- hexagonal Pd₃Cd in P6₃/mmc: PET-MAD-S 1.6 (machine-learned potential) second-order elastic constant C44 39.81 GPa, νH 0.372, speed of sound (longitudinal, polycrystalline) 4.171 km s⁻¹, transverse wave speed cT in a polycrystalline solid 1.881 km s⁻¹, Debye temperature derived from elastic moduli 251.2 K
- orthorhombic Sr₂CdO₃ in Imm2, cadmium-site mercury, on 1 of 5 sublattice sites: PET-OMAD-S (machine-learned potential) energy of substitution 1.08 eV
- tetragonal Mg₂LaPt₂ in I4/mmm, (100) facet, thickness t = 6.1 Å: HSE06 (remark: doubtful) density of states within about 0.2 eV of the Fermi energy 0.209 states/eV per atom
- tetragonal NbNi₂ in I4/mmm, (001) facet, thickness t = 11.7 Å: PBEsol E_vac − EF 5.14 eV
- V₂Ga, (110) thin film, ca. 11 Å thick: PBEsol computed band gap 0.00 eV
- trigonal HfTaGaC in P3̄m1, gallium-site germanium, on 1 of 8 sublattice sites: optPBE-vdW (remark: doubtful: it includes the strain energy of another functional's geometry) energy of substitution -0.07 eV
- cubic CaPdBi in F4̄3m, (110) facet, thickness t = 4.7 Å: r2SCAN average nearest-neighbor distance ⟨dNN⟩ 2.726 Å, extent of the slab's atomic coordinates along the surface normal 2.602 Å, shortest interatomic distance d_min 2.720 Å
- orthorhombic ordered Ba₀.₅Sr₀.₅CaZnN₂ in Amm2: LDA (remark: doubtful) effective mass of electrons 0.37 m_0
- marcasite-type ruthenium dinitride, (100) facet, thickness t = 6.1 Å: TM E_vac − EF 4.73 eV
- hexagonal Sc₃RuAl₃Sn₂ in P6̄2m: SevenNet-l3i5 (machine-learned potential) GH 34.55 GPa, Young's modulus E in the Hill approximation 91.53 GPa, second-order elastic constant C11 125.5 GPa, second-order elastic constant C12 69.87 GPa, second-order elastic constant C13 66.17 GPa, second-order elastic constant C33 127.3 GPa
- orthorhombic Ga₂AlSb₃ in Cmc2₁, (100) facet, thickness t = 19.4 Å: HSEsol electron affinity 3.71 eV
- monoclinic Ta₄MoS₃Se₇ in Cm, sulfur-site nitrogen (site 1 of 3), on 1 of 9 sublattice sites: r2SCAN+SOC density of states within about 0.4 eV of the Fermi energy 0.454 states/eV per atom
- triclinic Pt₇Ni₄ in P1̄, (100) facet, thickness t = 4.5 Å: PBEsol+SOC E_vac − EF 5.52 eV
- tetragonal Ga₂SiS in I4̄2d, (110) facet, thickness t = 7.8 Å: BEEF-vdW E_vac − E_VBM 5.40 eV
- SnSi5N8 in Pm, In substituting for Si (site 5 of 5), 1 in 10: r2SCAN net spin magnetization integrated over the cell 0.998 Bohr magnetons, largest on-site spin moment 0.385 Bohr magnetons
- In2Al5P4As3 in R3m, neutral In vacancy (site 2 of 2), 42-atom cell: r2SCAN (remark: doubtful) net spin magnetization integrated over the cell 0.991 Bohr magnetons